DFT results

[TM] Nb3ZnIn2 (P4/mmm), at 6 GPa (remark: doubtful): near-Fermi-level density of states (DOS, window half-width ≈ 0.2 eV) = 0.414 states/eV per atom
[PBEsol+DMFT] Ti3Si (Fm-3m): long-time d-shell moment in the paramagnet (maximum over sites) = 0.723 Bohr magnetons, largest equal-time local magnetic moment of any d shell = 1.746 Bohr magnetons, quasiparticle mass renormalization = 1.539
[rev-vdW-DF2] C12H12Cl4CuN2 (P-1): maximum site-projected spin moment = 0.464 Bohr magnetons
[DFT-r2SCAN] Sc5Ag4In (P4/mmm), +1.5% biaxial strain in the (001) plane: cell parameter a = 3.485 Å, c lattice constant = 17.07 Å, crystallographic density Dx = 6.178 g/cc, average nearest-neighbor distance = 2.980 Å, minimum first-shell distance around In = 3.095 Å, d_max from In to its first coordination shell = 3.506 Å
[HSEsol] Ag2In2STe3 (C2), at 1.5 GPa: computed smallest valence-to-conduction band gap at the same k-point = 1.016 eV
[DFT-PBEsol] PbBi2O4 (C2/m): bulk elastic modulus = 39 GPa
[DFT-r2SCAN] Pt4Ag3Sn (I4/mmm): near-Fermi-level density of states (DOS, window half-width ≈ 0.2 eV) = 0.325 states/eV per atom
[DFT (LDA)] C12H8AgN5O3 (C2) (remark: doubtful: it includes the strain energy of another functional's geometry): heat of formation = -0.04 eV atom⁻¹
[rVV10] V2Pt2Se5Te3 (P3m1), on the lattice of Ta2Pt2Se5Te3 (remark: doubtful: the average over energy may be far from the value at the Fermi level itself, and can even change the other way): near-Fermi-level density of states (DOS, window half-width ≈ 0.4 eV) = 0.575 states/eV per atom
[DFT-PBEsol] Sc2SSe2 (C2/m): cell volume per atom = 22.2 Å³/atom
[DFT-r2SCAN] PtS (P42/mmc), +1.5% biaxial strain in the (001) plane (remark: doubtful): hole eff. mass (directional harmonic avg.) = 0.481 mₑ
[HISS] RuCu3Al3 (R3m), +1% uniaxial strain along [11-20]: cell volume per atom = 13.7 Å³/atom